subsurface N migration toward the (100) surface of Rh (N coverage 1.7 nm⁻², lowest-energy subsurface site (depth ≤ 2.15 Å) → lowest-energy adsorption site) was studied in BEEF-vdW on rescaled rev-vdW-DF2 geometries, where its overall barrier (without zero-point energy) equals 0.12 eV.
The etch step *RuCl + *Cl → RuCl2(g) (the Ru is an adatom, and takes Cl from the terrace) on Ru(0001) with 6.0 Cl per nm² on its terrace (1.01 nm² cell) was studied in RPBE//r2SCAN+rVV10 (remark: not checked against measurements; its electronic state is in doubt; the open-shell product is less sure), where its overall barrier (largest rise from any state to a later one, desorption included) equals 2.62 eV.
B diffusion away from the bulk at the Al-terminated Al<sub>3</sub>Ta(110) surface (B areal density 1.4 nm⁻², from the energetically preferred site 2.15–5 Å below the surface to that in the top 2.15 Å) was studied in r2SCAN+rVV10 on rescaled rev-vdW-DF2 geometries (remark: not checked against measurements), where its overall barrier (without zero-point energy) equals 2.38 eV.
The etch step *Hf + *OH + HBr(g) → *Hf-Br + H2O(g) (HBr turning OH into H2O) on monoclinic HfO<sub>2</sub>(-111) slab with a hydroxylated surface, OH densities 2.3 per nm² (terminal) and 2.3 per nm² (bridging) (A = 1.31 nm² per surface cell) was studied in RPBE//r2SCAN+rVV10 (remark: not checked against measurements; no saddle was found; the barrier from the intact adsorbed state is unknown), where its overall barrier (largest rise from any state to a later one, desorption included) equals 0.48 eV.
Within BEEF-vdW on rescaled rev-vdW-DF2 geometries, inward diffusion of O at the Ru/Si-terminated CsCl-type RuSi(110) surface (the most weakly bound atom of an adsorbed layer of 5.5 O atoms/nm² (4 per cell), with the others left on the surface, from its most stable site on the surface to that 2.15 to 4.3 Å deep) (remark: not checked against measurements; the layer reconstructs the surface, and other reconstructions may be lower) is found to have an overall barrier (without zero-point energy) of 3.88 eV.
Within rev-vdW-DF2//r2SCAN+rVV10, the reaction O-SiMe3* + Sn(NMe2)4 → O-Sn(NMe2)3* + SiMe3(NMe2) (inhibitor's displacement; following O-H* + SiMe3(NMe2) → O-SiMe3* + HNMe2; the grafted Si is bonded to one O of the surface) on α-cristobalite SiO2(101) with 4.9 single silanols per nm² (1.63 nm² cell) (remark: not checked against measurements; a lower path may exist; includes a rearrangement after desorption) is found to have an overall barrier (largest rise from any state to a later one, desorption included) of 2.27 eV.
The etch step *AlF + *F → AlF2(g) (the Al is an adatom, and takes F from the terrace) on Al(111) with 8.2×10¹⁴ F/cm² on its terrace (A = 1.10 nm² per surface cell) was studied in rev-vdW-DF2//r2SCAN+rVV10 (remark: not checked against measurements; other bonds change too; the open-shell product is less sure), where its overall barrier (largest rise from any state to a later one, desorption included) equals 2.67 eV.
B in-diffusion at Al/Ni-terminated NiAl(110) (from the most stable adsorbed state of B to its most stable absorbed state at depth ≤ 2.15 Å, at 1.4 atoms/nm²) was studied in RPBE on rescaled rev-vdW-DF2 geometries (remark: not checked against measurements), where its overall barrier (without zero-point energy) equals 0.82 eV.
Within RPBE//r2SCAN+rVV10, the reaction PH3(g) + Cl* → PH2* + HCl(g) (exchange with a surface group; the two bonds swap partners) at a surface Ge atom next to Si on Si(001) surface with a 2×1 surface unit cell and Cl termination (lateral cell area of 2.36 nm²) (remark: not checked against measurements; includes a rearrangement after desorption) is found to have an overall barrier (largest rise from any state to a later one, desorption included) of 1.48 eV.
Within r2SCAN+rVV10 on rescaled rev-vdW-DF2 geometries, subsurface C migration toward the (111) surface of Pd (C coverage 1.7 nm⁻², lowest-energy subsurface site (depth ≤ 2.15 Å) → lowest-energy adsorption site) is found to have an overall barrier (without zero-point energy) of 0.94 eV.
Within HSE06-D3(BJ)//r2SCAN+rVV10, the etch step (*Si)3Si• + F2(g) → (*Si)3SiF + F(g) (the dangling bond taking F from F2) on Si(111), with one H on each top Si atom (1.15 nm² cell) (remark: this method missed its lab check on barriers; no saddle was found; other bonds change too; semilocal DFT tends to lower or remove radicals' barriers) is found to have an overall barrier (largest rise from any state to a later one, desorption included) of 3.06 eV.
Within BEEF-vdW on rescaled rev-vdW-DF2 geometries, outward diffusion of O at the Al/Sc-terminated Al3Sc(111) surface (1.1 O atoms/nm², from its most stable site 2.15 to 4.3 Å deep to that up to 2.15 Å deep) (remark: not checked against measurements) is found to have an overall barrier (without zero-point energy) of 0.15 eV.
Within rev-vdW-DF2, inward diffusion of O at the Al-terminated θ-CuAl2(001) surface (the most weakly bound atom of an adsorbed layer of 9.6 O atoms/nm² (7 per cell), with the others left on the surface, from its most stable site up to 2.15 Å deep to that 2.15 to 5 Å deep) (remark: not checked against measurements; the layer reconstructs the surface, and other reconstructions may be lower; a host atom moved far off its site; a whole plane shifted sideways, so it may depend on the slab's size) is found to have an overall barrier (without zero-point energy) of 1.22 eV, a zero-point correction to the barrier of -0.02 eV and a rate prefactor (300 °C) of 6.3e+12 s⁻¹.
The reaction O-H* + Sn(tBu)(NMe2)3 → O-Sn(tBu)(NMe2)2* + HNMe2 (first ligand exchange) on OH-terminated β-Ga<sub>2</sub>O<sub>3</sub>(010) with 5.8 terminal OH/nm² plus 5.8 bridging OH/nm² (lateral cell area of 1.37 nm²) was studied in ωB97M-V//r2SCAN+rVV10 (remark: r2SCAN+rVV10 missed its lab check on barriers; includes a rearrangement after desorption; other bonds change too), where its overall barrier (largest rise from any state to a later one, desorption included) equals 0.25 eV.
outward C diffusion at CoAl(110) (Al/Co termination) (C areal density 1.5 nm⁻², from the energetically preferred site 2.15–4.3 Å below the surface to that in the top 2.15 Å) was studied in RPBE on rescaled rev-vdW-DF2 geometries (remark: not checked against measurements; a whole plane shifted sideways, so it may depend on the slab's size), where its overall barrier (without zero-point energy) equals 0.72 eV.
The etch step *PtF3 + *F → PtF4(g) (the Pt is an adatom, and takes F from the terrace) on Pt(111) with 8.4×10¹⁴ F/cm² on its terrace (A = 1.07 nm² per surface cell) was studied in r2SCAN+rVV10 (remark: not checked against measurements; a higher saddle may lie on the way; the open-shell product is less sure), where its overall barrier (largest rise from any state to a later one, desorption included) equals 2.49 eV.